DFT results

| Compound | Space group | Case | Method | Result |
|---|---|---|---|---|
| As1 Cd1 Mg2 P1 | P3m1, No. 156 | +2.4% biaxial strain in the (0001) plane, other dimensions held | SevenNet-l3i5 (machine-learned potential) | minimum optical phonon frequency ω_min at the Γ point (imaginary modes negative) 45.50 cm-1 |
| ordered Si₀.₅Ge₀.₅O₂ | Cmmm, No. 65 | - | DFT-PBE | minimum optical phonon frequency ω_min at the Γ point (imaginary modes negative) 184.9 cm-1; average high-frequency dielectric constant 3.942 |
| rhombohedral elemental bismuth | - | -1% biaxial strain in the (0001) plane | vdW-DF | minimum optical phonon frequency ω_min at the Γ point (imaginary modes negative) 93.48 cm-1 |
| O6 Pb2 Sn1 Zr1 | P4/mmm, No. 123 | - | SevenNet-0 (machine-learned potential) | minimum optical phonon frequency ω_min at the Γ point (imaginary modes negative) -120.4 cm-1 |
| aluminium sulphide | R-3c, No. 167 | -1.5% biaxial strain in the (0001) plane | PET-MAD-S 1.6 (machine-learned potential) | minimum optical phonon frequency ω_min at the Γ point (imaginary modes negative) 173.3 cm-1 |
| LiAuO | I4/mmm | on the lattice of LiAgO | DFT-PBE | minimum optical phonon frequency ω_min at the Γ point (imaginary modes negative) 54.12 cm-1 |
| TaMoIrCo5 | Amm2 | - | SevenNet-0 (machine-learned potential) | minimum optical phonon frequency ω_min at the Γ point (imaginary modes negative) 67.85 cm-1 |
| tungstic oxide | Cmcm, No. 63 | - | DFT-PBE | minimum optical phonon frequency ω_min at the Γ point (imaginary modes negative) 68.56 cm-1 |
| Cd2 Mg1 S1 Se2 | P-3m1, No. 164 | - | DFT-PBE | minimum optical phonon frequency ω_min at the Γ point (imaginary modes negative) 42.86 cm-1 |
| Ni4Sn3Si | Pm | - | MACE-MPA-0 (machine-learned potential) | minimum optical phonon frequency ω_min at the Γ point (imaginary modes negative) 82.98 cm-1 |
| beta-elemental tin | I4₁/amd, No. 141 | - | PW91 | minimum optical phonon frequency ω_min at the Γ point (imaginary modes negative) 46.31 cm-1 |
| CdZn3SeTe3 | P3m1 | - | MACE-MPA-0 (machine-learned potential) | minimum optical phonon frequency ω_min at the Γ point (imaginary modes negative) 29.16 cm-1 |
| ordered Ge₀.₂Si₀.₈C | R3m, No. 160 | - | SevenNet-0 (machine-learned potential) | minimum optical phonon frequency ω_min at the Γ point (imaginary modes negative) 115.8 cm-1 |
| I1 Na1 Si1 Sr2 | P4mm, No. 99 | -1% uniaxial strain along [001] | DFT-PBEsol | minimum optical phonon frequency ω_min at the Γ point (imaginary modes negative) 41.63 cm-1 |
| HT-lithium cobaltate | - | - | DFT-PBEsol | minimum optical phonon frequency ω_min at the Γ point (imaginary modes negative) 247.3 cm-1 |
| Co1 Ni1 Pt1 | P3m1, No. 156 | - | EAM (force field) | minimum optical phonon frequency ω_min at the Γ point (imaginary modes negative) 82.10 cm-1 |